Simulation summary

ωB97M(2) with measured sublimation enthalpies run on reaction Mo(N(CH3)2)4(g) + 32/13 BH3(g) → Mo(s) + 32/13 BH2N(CH3)2(g) + 8/13 HN(CH3)2(g) + 6/13 N2(g) + 24/13 CH4(g) (remark: the same calculation in ωB97M-V missed its lab check) finished: ΔH_rxn(298 K) = -7.28 eV
CCSD(T) with measured sublimation enthalpies run on Ni(s) formation from Ni(CO)4(g) and 4 O3(g) with 4 CO2(g) and 4 O2(g) as by-products finished: ΔH_rxn(298 K) = -15.90 eV
ωB97M(2) with measured sublimation enthalpies and rev-vdW-DF2's formation energy of the solid run on net deposition reaction 5 Mo(CO)6(gas) + Si3H8(gas) = Mo5Si3(solid) + 30 CO(gas) + 4 H2(gas) (remark: the same calculation in ωB97M-V missed its lab check) finished: ΔH_rxn(298 K) = 11.26 eV
ωB97M(2) with measured sublimation enthalpies and rev-vdW-DF2's formation energy of the solid run on the reaction 5 Ti(C6H6)2(g) + 9 SiH2I2(g) → Ti5Si3(s) + 10 C6H6(g) + 6 SiHI3(g) + 6 H2(g) (remark: the same calculation in ωB97M-V missed its lab check) finished: ΔH_rxn(298 K) = -6.88 eV
ωB97M(2) with measured sublimation enthalpies and rev-vdW-DF2's formation energy of the solid run on reaction 2 Ni(dmap)2(g) + 7 Al(CH3CH(CH2)CH3)3(g) → Ni2Al3(s) + 4 Al(CH3CH(CH2)CH3)2(dmap)(g) + 13 CH3C(CH2)CH3(g) + 13/2 H2(g), dmap: 1-dimethylamino-2-propoxide (remark: the same calculation in ωB97M-V missed its lab check) finished: ΔH_rxn(298 K) = -1.23 eV
ωB97M-V with measured sublimation enthalpies run on reaction 2 WOF4(g) + B2H6(g) → W(s) + WO2F2(g) + 2 BF3(g) + 3 H2(g) (remark: this method missed its lab check) finished: ΔH_rxn(298 K) = -4.20 eV
ωB97M-V with measured sublimation enthalpies run on Pt(CH3)2(CO)2(g) + O2(g) → Pt(s) + 4 CO(g) + 3 H2(g) (remark: this method missed its lab check) finished: ΔH_rxn(298 K) = -2.33 eV
ωB97M(2) with measured sublimation enthalpies and rev-vdW-DF2's formation energy of the solid run on MoF6 + SiH2I2 reaction MoF6(g) + 7/2 SiH2I2(g) → MoSi2(s) + 3/2 SiF4(g) + 7 HI(g) (remark: the same calculation in ωB97M-V missed its lab check) finished: ΔH_rxn(298 K) = -5.44 eV
ωB97M-V with measured sublimation enthalpies and rev-vdW-DF2's formation energy of the solid run on reaction Co(CO)3(NO)(g) + 4 SiH3Cl(g) → CoSi2(s) + 2 SiCl2(g) + 3 CO(g) + 6 H2(g) + NO(g) (remark: this method missed its lab check) finished: ΔH_rxn(298 K) = 1.55 eV
ωB97M-V with measured sublimation enthalpies and rev-vdW-DF2's formation energy of the solid run on reaction Ru(dmbd)(CO)3(g) + AlH(CH3)2(g) → RuAl(s) + 25/14 CHCCCH(g) + 3 CO(g) + 5 H2(g) + 6/7 CH4(g), dmbd: 2,3-dimethylbutadiene (remark: this method missed its lab check) finished: ΔH_rxn(298 K) = 8.01 eV
ωB97M-V with measured sublimation enthalpies run on the reaction Ir(CH2CHCHCH2)Cp(g) + 1/2 CH3CH(CH3)OH(g) → Ir(s) + CpH(g) + CH2CHCHCH2(g) + 1/2 CH3C(CH3)O(g) (remark: this method missed its lab check) finished: ΔH_rxn(298 K) = 0.05 eV
CCSD(T) with measured sublimation enthalpies and rev-vdW-DF2's formation energy of the solid run on reaction Ti(CH3)2Cp2(g) + Si2H6(g) → TiSi2(s) + 4 CH3CCH(g) + 3 H2(g) finished: ΔH_rxn(298 K) = 4.89 eV